DFT results

SeO2 in P42/mbc; r2SCAN and r2SCAN+rVV10; εs: 10
CaMg5S6 in C2/m; r²SCAN; rms displacement of Ca along the a axis at 298 K: 0.084 Å; root-mean-square displacement of calcium atoms along b at 298 K: 0.084 Å; rms vibrational amplitude of calcium in the c direction at 298 K: 0.084 Å; rms displacement of Mg along the a axis at 298 K: 0.098 Å; root-mean-square displacement of magnesium atoms along b at 298 K: 0.098 Å; rms vibrational amplitude of magnesium in the c direction at 298 K: 0.098 Å
Hf3Pd4Bi2Sb2 in I-42m; r²SCAN; elastic tensor component C11: 154 GPa; elastic tensor component C12: 88.6 GPa; elastic tensor component C13: 85.6 GPa; elastic tensor component C33: 152 GPa; elastic tensor component C44: 47.6 GPa; elastic tensor component C66: 55.3 GPa
SrPt3Al2 in P6/mmm, p-type conduction; HSE06 + spin-orbit coupling; Seebeck coefficient (1e+18 cm⁻³ doping, 600 K): 0 μV/K; Seebeck coefficient (1e+19 cm⁻³ doping, 600 K): 0 μV/K; Seebeck coefficient (1e+20 cm⁻³ doping, 600 K): 1 μV/K; Seebeck coefficient (1e+21 cm⁻³ doping, 600 K): 4 μV/K
ordered Hg0.5Zn0.5Se in Pmn21; r2SCAN+rVV10; √⟨u²⟩ per Cartesian component for Hg at 0 K: 0.052 Å; √⟨u²⟩ per Cartesian component for Zn at 0 K: 0.051 Å; √⟨u²⟩ per Cartesian component for Se at 0 K: 0.047 Å
SiO2 in P21/c, p-type conduction; HSE06 + spin-orbit coupling; largest ratio of power factor to scattering time at room temperature: 7.9 ×10¹⁰ W/(m K² s); largest ratio of power factor to scattering time at 600 K: 18 ×10¹⁰ W/(m K² s); largest ratio of power factor to scattering time at 900 K: 21 ×10¹⁰ W/(m K² s)
BaMgF4 in Cmc21; r²SCAN; elastic tensor component C11: 142 GPa; elastic tensor component C12: 35.0 GPa; elastic tensor component C13: 67.0 GPa; elastic tensor component C22: 81.2 GPa; elastic tensor component C23: 27.1 GPa; elastic tensor component C33: 102 GPa
ZnIn4P4S in R3m, inner-shell 2p electrons of Zn atoms, reference: zinc, in space group 194; r²SCAN; BE relative to the VBM: 1021.74 eV; shift in binding energy: -0.06 eV; initial-state component of the XPS chemical shift: -1.16 eV; core-level shift due to final-state effects: 1.10 eV
La2CoCrO6 in P21/c, at 600 K; r2SCAN+U; lattice thermal conductivity along the a axis within a single 100 nm grain: 2.5 W m⁻¹ K⁻¹; intragranular κ_lat along the b axis (grain size 100 nm): 2.4 W m⁻¹ K⁻¹; lattice contribution to the thermal conductivity along c within one grain of size 100 nm: 2.2 W m⁻¹ K⁻¹
PuB6 in Pm-3m; r²SCAN; average linear thermal expansion coefficient at 1000 K: 8.1 10⁻⁶/K; average linear thermal expansion coefficient at 1300 K: 8.4 10⁻⁶/K
NaNdS2 in R-3m, p-type conduction; r2SCAN + spin-orbit coupling; largest ratio of power factor to scattering time at room temperature: 14 ×10¹⁰ W/(m K² s); largest ratio of power factor to scattering time at 600 K: 40 ×10¹⁰ W/(m K² s); largest ratio of power factor to scattering time at 900 K: 64 ×10¹⁰ W/(m K² s)
CuCo4GaS8 in F-43m; r²SCAN; shortest Co–S bond length: 2.23 Å; shortest Cu–S bond length: 2.29 Å; shortest Ga–S bond length: 2.29 Å
Ca2ZnP2 in Cmc21; r²SCAN; high-frequency relative permittivity: 8.39; ionic dielectric constant: 7.52; refractive index (RI): 2.90; linear birefringence: 0.056; sub-gap reflectivity R: 0.237; electronic polarizability αe: 18.7 Å³ per formula unit
Li6VCl8 in Fm-3m; r2SCAN+U and HSE06; ν of the strongest IR band: 187 cm⁻¹; integrated IR intensity (strongest peak): 2592 km/mol; total infrared absorption intensity: 4480 km/mol; highest polar LO phonon frequency: 372 cm⁻¹
CsLuW2O8 in P2/c, at 300 K; r²SCAN; median group velocity of heat-carrying phonons along the direction of lowest thermal conductivity: 0.84 km/s; median lifetime of phonons carrying heat along the worst-conducting direction: 10 ps
Bi2InCrO6 in P21/c; r2SCAN+U and HSE06; high-frequency relative permittivity: 5.92; ionic dielectric constant: 70.1; refractive index (RI): 2.43; linear birefringence: 0.044; sub-gap reflectivity R: 0.174; electronic polarizability αe: 18.8 Å³ per formula unit